Calculated properties

Within r²SCAN, Bi diffusion via vacancies in MoP [P-6m2, no. 187] (occupying the P lattice site, associated with a missing P atom) (remark: not checked against measurements; activation energies built on it missed their lab check) is found to have a migration barrier (within the (001) plane) of 2.62 eV, a upper bound on the migration barrier (in all three dimensions) of 3.56 eV and a top of the highest hop in which the guest moves (above the lowest guest-vacancy pair) of 2.62 eV.
a ferroelectric Pca2_1 Hf₀.₅Zr₀.₅O₂(111) film sandwiched between Ru(0001) electrodes under short-circuit conditions (6 cation planes thick, ordered alloy, hcp Ru strained to fit the film, abrupt single-domain model, polarization counted from cubic fluorite, with Hf in place of all the outermost cations at its top interface, polarized toward the top interface) was studied in r²SCAN+rVV10 (remark: not checked against measurements), where its out-of-plane polarization in the film's middle as a share of the bulk's equals 105 %.
diffusion of the pair of substitutional Ti and a vacancy on Si sites along the (011) twin boundary in MnP-type NiSi was studied in r²SCAN (remark: not checked against measurements), where its segregation energy from the same defect in bulk NiSi (negative if bound) equals -0.37 eV.
The band of the N-H stretch of weakly hydrogen-bonded NH bonded to Ru and Si (one mode per cell) at the reacting site after the step N-H* + Ru(EtCp)(dmpd) → N-Ru(EtCp)* + Hdmpd (dmpd = 2,4-dimethylpentadienyl) on β-Si₃N₄(0001) with surface densities of 6.0 nm⁻² for NH₂ and 6.0 nm⁻² for NH (slab model with a cell area of 1.5 nm²) was studied in rev-vdW-DF2 (remark: the product may have lower forms), where its mean length of the stretching bonds equals 1.022 Å.
the transition state in the aqueous oxidation of the Ge-H bond of GeH2(GeH3)-H (a cluster model of germanium) by H2O2 with HF (3 further explicit waters, etchant at 1 mol/L, its parts already together, one-step oxidation; at this point: Ge-O forms, H-O forms, Ge-H breaks, O-O breaks and H transfer) was studied in B3LYP-D4/C-PCM, where its Ge-H distance (bond to the leaving group) equals 1.644 Å, its magnitude of the imaginary frequency equals 980 cm-1, its Ge-O distance (forming bond) equals 2.989 Å and its angle between the forming bond and the bond to the leaving group equals 8 degrees.
an extra C atom in amorphous Ti42C17N41 (mean over cells) was studied in r²SCAN on a learned potential's geometries (remark: an unconverged hop may be higher; one hop may have a higher saddle; exchange with the host's own atoms wasn't searched, and may be easier; a learned potential made the glass), where its mean hop length along the easiest endless path equals 1.0 Å.
Randomly placed Hf atoms on Rh sites in Rh [Fm-3m] (12.0 per 100 lattice sites) was studied in GGA-PBEsol, where its density of states at the Fermi level equals 1.1 states/(eV atom).
Within r²SCAN on HSE06 geometries, a defect pair of substitutional Na on the Sr site and substitutional Na on the Sr site (NaSr–NaSr) in tetragonal SrTiO₃ (charge -1, spin 1/2, about C1 symmetry, nucleus: O with 2 Ti at 1.89 to 2.08 Å and 2 Sr at 2.63 to 2.73 Å, 2.65 Å from the atom with the most spin, mean of 2 alike) (remark: this charge is never the stable one; some of the distortion may be the host's own; in a test radical the isotropic part was over 25% off the all-electron value) is found to have an isotropic ¹⁷O hyperfine coupling a of -14.6 MHz and an axial ¹⁷O hyperfine coupling b (A∥ = a + 2b) of -15.8 MHz.
Within optB86b-vdW on r²SCAN geometries, Hf dissolved in TiSi₂ [Cmcm, no. 63] (chemical potentials bounded by the elemental phases or spontaneous vacancy formation, competing compounds not considered) (remark: the same calculation in r2SCAN missed its lab check) is found to have an equilibrium activation energy of diffusion by Ti vacancies, from its most stable site (Ti-rich) of 8.17 eV and an equilibrium activation energy of diffusion by Ti vacancies, from its most stable site (Si-rich) of 6.40 eV.
Within LAK on r²SCAN geometries, an O atom (bonded to 3 In and 1 Zn; 2.45 Å from the defect) at interstitial H (charge -1; as H on metal; nearest metals Zn at 1.6 Å, Zn at 1.7 Å, In at 3.3 Å, Zn at 3.5 Å and In at 3.6 Å) in amorphous In-Zn oxide (In:Zn = 1:1) (remark: such values missed their lab check; a learned potential made the glass; usually not the lowest form at this charge) is found to have a quadrupole coupling C_Q of ¹⁷O of 1.31 MHz.
A Zn atom (bonded to 4 O at 1.95 to 2.07 Å; 1.3 Å from the defect's centre; 0.7 Å into the amorphous In3GaZn2O8 from the interface) at an In vacancy with added 2 H (charge +1; 1.5 Å into the amorphous In3GaZn2O8 from the interface) in a stack of amorphous In₃GaZn₂O₈ with an amorphous Al₂O₃ overlayer was studied in PBEsol ΔSCF on HSE06 geometries (remark: atoms' shifts narrowly missed their lab check; one small model of the interface; includes a wider rearrangement of the stack), where its core-level Zn 2p binding-energy shift (relative to the mean line inside the amorphous In3GaZn2O8 without the defect) equals 0.92 eV, its initial-state part of the Zn 2p shift (relative to the mean line inside the amorphous In3GaZn2O8 without the defect) equals 0.48 eV and its final-state (screening) part of the Zn 2p shift (relative to the mean line inside the amorphous In3GaZn2O8 without the defect) equals 0.44 eV.
Within DD-RSH-CAM, the Co interstitial (Coᵢ) in ordered Hf₀.₅Zr₀.₅O₂ [P2₁, no. 4] (alloy with ordered site occupancies) (remark: this charge state isn't settled) is found to have a distance from the Co atom to its nearest neighbour, O (charge +5) of 1.81 Å, a distance from the Co atom to its nearest neighbour, O (charge +3) of 1.83 Å, a distance from the Co atom to its nearest neighbour, O (charge +2) of 1.91 Å, a distance from the Co atom to its nearest neighbour, O (charge +1) of 1.97 Å, a distance from the Co atom to its nearest neighbour, O (charge 0) of 1.96 Å and a distance from the Co atom to its nearest neighbour, O (charge -1) of 2.02 Å.